First-principles data

Task: estimate the r2SCAN result for a Zn atom (bonded to 4 O at 1.93 to 2.06 Å) in amorphous Ga-Zn oxide (Ga:Zn = 1:1) (defect-free, quenched sample 6) (remark: such values missed their lab check; a learned potential made the glass).
Answer: ⁶⁷Zn quadrupolar coupling constant C_Q -17.6 MHz and EFG asymmetry parameter η 0.89

Task: estimate the HSE06 on r2SCAN geometries result for a Zn atom (neighbours O at 1.95, 1.96, 1.97 and 2.00 Å; nearest metal In at 3.02 Å; 2.5 Å from the defect) at interstitial H (charge +1; as a hydroxyl; nearest metals Zn at 2.5 Å, In at 2.6 Å, In at 2.6 Å, In at 3.3 Å and Zn at 3.4 Å) in In-Ga-Zn oxide (amorphous, 4:1:1 metal atomic ratio) (remark: such values missed their lab check; a learned potential made the glass).
Answer: ⁶⁷Zn quadrupolar coupling constant C_Q 14.9 MHz and EFG asymmetry parameter η 0.68

Q: What does HSE06 on r2SCAN geometries give for a Zn atom (bonded to 4 O; 3.56 Å from the defect) at interstitial H (charge +1; as a hydroxyl; nearest metals Zn at 2.3 Å, Zn at 2.4 Å, Zn at 2.4 Å, Ga at 2.6 Å and Zn at 3.1 Å) in amorphous Ga-Zn-O with Ga:Zn = 1:5 (remark: such values missed their lab check; a learned potential made the glass; includes a lasting rearrangement of the glass)?
A: The ⁶⁷Zn quadrupolar coupling constant C_Q is 23.8 MHz.

Task: estimate the LAK on r2SCAN geometries result for a Zn atom (bonded to 5 O; 2.30 Å from the defect) at an O vacancy (charge +2; the missing O was bonded to 2 In and 2 Zn; nearest metals Zn at 2.3 Å, Zn at 2.3 Å, In at 2.7 Å, In at 3.0 Å and Zn at 3.0 Å) in amorphous In-Zn-O with In:Zn = 1:2 (remark: such values missed their lab check; a learned potential made the glass).
Answer: ⁶⁷Zn quadrupolar coupling constant C_Q 21.3 MHz

Task: estimate the r2SCAN result for a Zn atom (bonded to 4 O; 3.30 Å from the defect) at an O vacancy with one H 3.6 Å away (charge -1; as H on metal; the missing O was bonded to 4 Zn; the metals nearest to the vacant site are Zn at 1.6 Å, In at 1.6 Å, Zn at 1.9 Å, Zn at 3.3 Å and Zn at 3.5 Å) in In-Ga-Zn oxide (amorphous, 1:3:6 metal atomic ratio) (remark: such values missed their lab check; a learned potential made the glass; metals trap two of the electrons, and in HSE06 such forms are almost never as stable as charge +1).
Answer: ⁶⁷Zn quadrupolar coupling constant C_Q -14.8 MHz and EFG asymmetry parameter η 0.66

Task: estimate the HSE06 on r2SCAN geometries result for a Zn atom (bonded to 4 O at 1.95 to 2.02 Å) in amorphous In-Zn-O with In:Zn = 5:1 (pristine, quenched model 5) (remark: such values missed their lab check; a learned potential made the glass).
Answer: ⁶⁷Zn quadrupolar coupling constant C_Q 26.6 MHz

Q: What does r2SCAN give for a Zn atom (bonded to 4 O; 1.77 Å from the defect) at an O vacancy (charge +2; the missing O was bonded to 3 Zn; nearest metals Zn at 1.8 Å, Zn at 1.9 Å, Ga at 3.0 Å, Ga at 3.1 Å and Ga at 3.2 Å) in amorphous Ga-Zn-O with Ga:Zn = 1:2 (remark: such values missed their lab check; a learned potential made the glass; includes a lasting rearrangement of the glass)?
A: The ⁶⁷Zn quadrupolar coupling constant C_Q is 27.2 MHz and the EFG asymmetry parameter η is 0.39.

Q: What does HSE06 on r2SCAN geometries give for a Zn atom (bonded to 4 O at 1.93 to 2.04 Å) in In-Ga-Zn oxide (amorphous, 2:1:2 metal atomic ratio) (pristine, quenched model 6) (remark: such values missed their lab check; a learned potential made the glass)?
A: The ⁶⁷Zn quadrupolar coupling constant C_Q is 21.5 MHz.